First-principles data

Within r²SCAN+rVV10, polar orthorhombic HfO2 (space group 29) with cation-site Lu at 6.25% and compensating O vacancies on 1.56% of the O sublattice (biaxially strained (0%) (111) film, single Hf30Lu2O63 SQS, coherent polarization reversal through the tetragonal structure) is found to have a V/N_cation at the transition state of 33.28 Å3 and a theoretical bandgap energy (at the transition state) of 4.27 eV.

the gas-phase abstraction Rh(MeCp)(chd) + H → Rh(cyclo[CH2CHCHCHCHCH])(MeCp) + H2 (chd: 1,3-cyclohexadiene) was studied in transition-state theory with Eckart tunneling on ωB97M-V//ωB97X-D3(BJ) (remark: not checked against measurements), where its log10 P_rxn (per collision, T = 100 °C, high-pressure limit) equals -4.0, its log10 P_rxn (per collision, T = 200 °C, high-pressure limit) equals -3.6, its log10 P_rxn (per collision, T = 300 °C, high-pressure limit) equals -3.4 and its log10 P_rxn (per collision, T = 400 °C, high-pressure limit) equals -3.2.

A Ga atom (bonded to 4 O at 1.83 to 1.93 Å) (the lower in coupling of 2 such) in amorphous indium gallium zinc oxide with an atomic ratio of In:Ga:Zn = 2:3:1 (defect-free quenched configuration #4) was studied in r²SCAN (remark: such values missed their lab check; a learned potential made the glass; the sign means little, as η is near 1), where its NQCC C_Q for Ga-71 equals 14.8 MHz and its EFG asymmetry parameter η equals 0.99.

Within HSE, wurtzite-type ZnO containing Ce at 4.17% of cation sites and charge-balancing cation vacancies at 4.17% of cation sites (σ = 0, single SQS configuration, Zn44Ce2O48) (remark: not checked against measurements) is found to have an ε_11^S (static, ⊥ c) of 10.05 and a static dielectric constant parallel to c at constant strain, ε_∥^S of 10.88.

The (Mg_Al + V_N) complex in wurtzite aluminum nitride (charge -1, spin 1/2, about Cs symmetry, nucleus: Al with 3 N at 1.90 Å, with the most spin) was studied in HSE (remark: the isotropic part lacks core polarization), where its ²⁷Al principal hyperfine constant A_ii (smallest in magnitude) equals 386 MHz, its intermediate-magnitude principal value of the ²⁷Al hyperfine tensor equals 387 MHz and its aluminum-27 A-tensor principal value with the largest magnitude equals 467 MHz.

Within HSE, the (C_Al + H_i) complex in alpha-alumina (minimum-energy configuration at every charge state) (remark: depends on the cell's size; not checked against measurements) is found to have a Fermi level above E_V at which the stable charge state changes between +2 and 0, for a hydrostatic volume change of -1.5% of 3.356 eV, a Fermi level above E_V at which the stable charge state changes between +2 and 0, for a hydrostatic volume change of +1.5% of 3.490 eV, a CTL (+2/0) referenced to the valence band edge, -2% in-plane biaxial strain on (001) of 3.223 eV, a CTL (+2/0) referenced to the valence band edge, +2% in-plane biaxial strain on (001) of 3.405 eV, a (+2/0) charge transition level above the VBM at -1% strain under uniaxial stress along [100], most favorable defect orientation of 3.392 eV and a (+2/0) charge transition level above the VBM at +1% strain under uniaxial stress along [100], most favorable defect orientation of 3.425 eV.

Within RPBE on r²SCAN geometries, Ca diffusing by the vacancy mechanism in tantalum disilicide (TaSi2) (space group P6_222) (occupying the Si lattice site, associated with a missing Si atom) (remark: the same calculation in r2SCAN missed its lab check) is found to have an activation energy for diffusion with a frozen-in vacancy concentration of 0.61 eV.

Within LAK on r²SCAN geometries, an O atom (neighbours Ga at 1.84 Å (which has 3 O), Ga at 1.88 Å (5 O), Ga at 1.98 Å (3 O); 2.39 Å from the defect) at an O vacancy with one H 3.4 Å away (charge 0; as H on metal; the missing O was bonded to 3 Ga; the metals nearest to the vacant site are Ga at 2.2 Å, Ga at 2.4 Å, Ga at 2.6 Å, Ga at 3.1 Å and Ga at 3.3 Å) in amorphous Ga2O3 (remark: a learned potential made the glass; this form is never the stable one in HSE06) is found to have a spin-up minus spin-down s-electron count in the atomic PAW sphere of 0.009 electrons and a p-projected spin density integrated over the atomic PAW sphere of 0.052 electrons.

Within r²SCAN, an In atom (bonded to 5 O; 2.87 Å from the defect) at interstitial H (charge -1; as a hydroxyl; nearest metals Zn at 2.5 Å, Zn at 2.6 Å, Zn at 2.7 Å, Zn at 2.7 Å and In at 2.9 Å) in amorphous indium-zinc oxide (1:3 In:Zn) (remark: not checked against measurements; a learned potential made the glass; it may ionize in a larger cell; metals trap two of the electrons, and in HSE06 such forms are almost never as stable as charge +1; includes a lasting rearrangement of the glass; without the cell's charged background, about 0.2 eV higher per unit of positive charge; with the core hole its sign may differ) is found to have an In 1s binding energy shift in the initial-state approximation, relative to the In mean in the pristine film of 0.07 eV and an initial-state contribution to the In 1s binding energy shift, referenced to the same atom with no defect present of 0.00 eV.

Within CCSD(T)//ωB97X-D3(BJ), the gas-phase dissociative ionization e⁻ + MoCpMe(CO) → MoMe(CO) + Cp⁺ + 2 e⁻ (remark: not checked against measurements; a large triples correction; a ground state's spin is unsure) is found to have a 0 K thermochemical threshold energy of 12.47 eV.

the gas-phase ion-pair formation e⁻ + GeH2(NMe2)2 → GeH2(NMe2)⁻ + NMe2⁺ (rearranged) + e⁻ was studied in ωB97M-V//ωB97X-D3(BJ) (remark: not checked against measurements), where its 0 K thermochemical threshold energy equals 7.17 eV.

The reaction N-H* + V(NMe2)4 → N-V(NMe2)3* + HNMe2 (first ligand exchange) on β-Si3N4(0001) with 6.0 NH2 and 6.0 NH per nm² (1.50 nm² cell) was studied in ωB97M-V//r²SCAN+rVV10 (remark: r2SCAN+rVV10 missed its lab check on barriers; includes a rearrangement after desorption), where its effective energy barrier including the desorption step (largest climb from any state to any later state) equals 1.53 eV.

wurtzite AlN with 8.33% Li and 8.33% Ta on the cation sublattice (σ = 0, Al40Li4Ta4N48 SQS (one configuration), homogeneous P reversal, wurtzite → h-BN-like → inverted wurtzite) was studied in HSE06 on r²SCAN+rVV10 geometries, where its theoretical bandgap energy (at the transition state) equals 1.98 eV.

Within ωB97X-D3(BJ), the transition state of the gas-phase protolysis AlCl2F + HF → AlClF2 + HCl (singlet path) is found to have a breaking aluminum–chlorine bond distance of 2.29 angstrom, a Mayer bond order of the breaking Al–Cl bond of 0.70, a breaking hydrogen–fluorine bond distance of 1.24 angstrom, a Mayer bond order of the breaking H–F bond of 0.34, an Al···F separation in the nascent bond of 1.78 angstrom and a Mayer bond order of the incipient Al···F bond of 0.72.

Within rev-vdW-DF2, a bilayer of BiTeI (Te-Bi-I from the bottom) in AbC CaB stacking (stacking written from the bottom layer up, anion sites capitalized) (remark: not checked against measurements) is found to have a potential step (top vacuum minus bottom vacuum) of -720.6 mV.

polar orthorhombic HfO2 (space group 29) with cation-site Ba at 6.25% and compensating O vacancies on 3.12% of the O sublattice (epitaxially strained to the (111) plane of the polar phase at 0% biaxial strain, in its own lowest-energy orientation, single Hf30Ba2O62 SQS) was studied in r²SCAN (remark: not checked against measurements), where its ΔE relative to the polar Pca2_1 film equals 0.0 meV per formula unit.

An O atom (bonded to 3 Ga; 3.81 Å from the defect) at an O vacancy (charge +2; the missing O was bonded to 3 Ga; nearest metals Ga at 1.9 Å, Ga at 2.8 Å, Ga at 2.9 Å, Ga at 3.1 Å and Ga at 3.6 Å) in amorphous Ga-Zn oxide (Ga:Zn = 5:1) was studied in r²SCAN (remark: such values missed their lab check; a learned potential made the glass; includes a lasting rearrangement of the glass), where its NQCC C_Q for ¹⁷O equals 5.37 MHz and its EFG asymmetry parameter η equals 0.26.

Within TASK on r²SCAN geometries, 3C-SiC (space group F-43m) with 1.56% of the C atoms replaced by Pb (7.6×10²⁰ cm⁻³) (non-SOC calculation, ordered array of neutral impurities, host at its undoped r2SCAN lattice constants) (remark: not checked against measurements) is found to have a theoretical mean energy of the lowest impurity band in the gap above the valence band edge of 0.91 eV, a theoretical impurity band bottom of the lowest in-gap band, above the VBM of 0.72 eV, a theoretical upper edge of the lowest in-gap impurity band above the VBM of 1.43 eV, a filling of the lowest impurity band in the gap of 100 %, a Pb site-projected fraction of the lowest impurity band in the gap of 33 % and a localization on the atoms neighbouring Pb of the lowest in-gap impurity band of 22 %.

Within ωB97M-V/SMD//B3LYP-D4, the second transition state of Si-Ge bond rupture in the wet etching of SiGe by aqueous OH⁻ (cluster model Si(OH)2F-GeH3) (3 further explicit waters, etchant at 1 mol/L, associative path; at this point: Si-Ge breaks) is found to have a Wiberg bond index (WBI) for the Si-Ge bond to the departing group of 0.37, a central Si atomic charge (IAO) of 1.85 e and a partial charge on the leaving germanium from intrinsic atomic orbital analysis of -0.29 e.

cubic rocksalt (B1) AlN with lithium and silicon substituting 2.08% and 4.17% of the cations, respectively (σ = 0, single SQS configuration, Al45Si2LiN48) was studied in r²SCAN+rVV10, where its average Bader charge of Al equals 2.54 e, its average Bader charge of Li equals 0.88 e, its average Bader charge of Si equals 3.16 e and its average Bader charge of N equals -2.54 e.

Mn_i in zinc blende SiGe (an ordered alloy, charge +2, spin 5/2, about Td symmetry, nucleus: Mn with 4 Si at 2.51 to 2.52 Å and 6 Ge at 2.83 Å, part of the defect and with the most spin) was studied in DD-PBE0 on HSE06 geometries (remark: not checked against measurements), where its C_Q(⁵⁵Mn) equals 0.00 MHz.

the reaction MoH(NH3)Cp2* → Mo(NH3)Cp2* + H* on Mo/N-terminated β-Mo2N(001) was studied in harmonic transition-state theory on rev-vdW-DF2 (remark: this method missed its lab check on barriers; an adsorbate's ring lies on the surface, and has nearly left its metal), where its log₁₀ of the forward rate constant k_f (s⁻¹) at 200 °C equals 11.6, its log₁₀ of the forward rate constant k_f (s⁻¹) at 300 °C equals 11.9, its log₁₀ of the forward rate constant k_f (s⁻¹) at 400 °C equals 12.1 and its common logarithm of the rate constant of the back reaction in s⁻¹ per site, at 300 °C and unit coverages equals 10.9.

zirconium (Zr) (space group P6_3/mmc) (under [2-1-10] uniaxial tensile stress) was studied in r²SCAN, where its bond length d of the most stretched Zr–Zr pair at a tensile strain of 5.3% equals 3.419 angstrom, its bond length d of the most stretched Zr–Zr pair at a tensile strain of 6.2% equals 3.449 angstrom and its bond length d of the most stretched Zr–Zr pair at a tensile strain of 7.5% equals 3.490 angstrom.

Within r²SCAN, an O atom (bonded to 4 In at 2.12 to 2.26 Å) in amorphous In-Ga-Zn oxide (In:Ga:Zn = 10:1:1) (defect-free, quenched sample 7) (remark: such values missed their lab check; a learned potential made the glass) is found to have a NQCC C_Q for ¹⁷O of 1.80 MHz and an EFG asymmetry parameter η of 0.30.

Within HSE, the (S_O + Sn_Si) complex in alpha-quartz silica (space group P3_221) (charge +1, spin 1/2, about C1 symmetry, nucleus: O with 2 Si at 1.62 Å, 3.3 Å from the atom with the most spin) is found to have an oxygen-17 hyperfine interaction tensor eigenvalue closest to zero of -3.97 MHz, a ¹⁷O HFC principal value A_ii (second largest in magnitude) of -4.00 MHz, an oxygen-17 hyperfine interaction tensor eigenvalue farthest from zero of -10.3 MHz and a core-polarization contribution to the ¹⁷O isotropic hyperfine coupling constant of 1.45 MHz.

An added Al atom (bonded to 1 O at 1.69 Å and 2 Ge at 2.36 to 2.38 Å; 0.7 Å into the Si0.75Ge0.25 from the Si0.75Ge0.25/SiO2 interface at the channel's lower face) at a Si dangling bond (backed by two Ge and one O) with Al in place of the Si (charge 0; 0.7 Å into the Si0.75Ge0.25 from the Si0.75Ge0.25/SiO2 interface at the channel's lower face) in a stack of HfO2/SiO2 on Si0.75Ge0.25(001) strained to Si was studied in r²SCAN ΔSCF on HSE06 geometries (remark: atoms' shifts narrowly missed their lab check; one small model of the interface; the alloy is an ordered stand-in), where its Al 2p line position on the binding-energy scale (Si0.75Ge0.25 VBM at zero, calibrated to one measured line) equals 73.49 eV.

Zr_Co at the Si-terminated CoSi2(111)/Ta-terminated WC-type TaN(0001) coincidence interface (solute occupying an Co site 1.2 Å from the interface plane, one per 0.86 nm², surface cells matched 7:12, rotated by 10.9°, TaN strained -2.2% and -2.2%) was studied in r²SCAN (remark: not checked against measurements; an idealized interface, with no sites tried inside the TaN; the solute relaxes over 1 Å off that site), where its segregation energy from its most stable form, off the lattice sites beside an empty Co site, in bulk CoSi2 (negative if bound) equals -2.03 eV.

CH2OH adsorbed on Ru(0001) precovered with 3.1 Me-amd per nm² (1.59 nm² cell, Me-amd: N,N'-dimethylacetamidinate) was studied in rev-vdW-DF2, where its nearest-neighbour C_ads–Ru_surf distance equals 2.16 angstrom, its nearest-neighbour H_ads–Ru_surf distance equals 1.98 angstrom, its nearest-neighbour O_ads–Ru_surf distance equals 2.27 angstrom, its longest C-H bond length in the adsorbate equals 1.15 angstrom, its intra-adsorbate C–O bond length equals 1.47 angstrom and its intra-adsorbate O–H bond length equals 1.00 angstrom.

Sb_C in titanium silicon carbide (Ti3SiC2) (space group P6_3/mmc) was studied in r²SCAN (remark: not checked against measurements), where its Sb impurity formation energy, referenced to bulk Sb and diamond equals 6.89 eV.

Within r²SCAN+rVV10//rev-vdW-DF2, the loss of one O atom from adsorbed HCOOH to the Mo(110) surface, leaving CHOH* and O*, at a PF3 precoverage of 3.6 per nm² (1.12 nm² of surface per periodic cell) (remark: not checked against measurements) is found to have a reaction energy with each species adsorbed separately of -1.13 eV.

the 8-cation-layer free-standing (100) slab of NaCl-type ZnO (Fm-3m) (2 adsorbed H2O per face in a 2×2 cell (36 Å²)) was studied in one-shot HSE06 on r²SCAN+rVV10 orbitals and geometries (remark: not checked against measurements), where its energy relative to bulk wurtzite (P63mc) and isolated H2O at 0 K equals 289.7 meV per cation and its parent bulk energy referenced to wurtzite (P63mc) equals 256.7 meV per cation.

a free-standing (101) slab of polar orthorhombic (Pca21) Hf0.5Zr0.5O2 with 8 cation layers (polar axis: c, ordering: alternate Hf and Zr planes, adsorbate loading per face: 2 H2O per 37 Å²) was studied in r²SCAN+rVV10 (remark: the same calculation in HSE06 missed its lab check; it may have no barrier to the lower form; sensitive to the arrangement of H; only metastable; the k-mesh can miss a band edge), where its E_vac − E_VBM(bulk) at the negative polar surface equals 6.92 eV.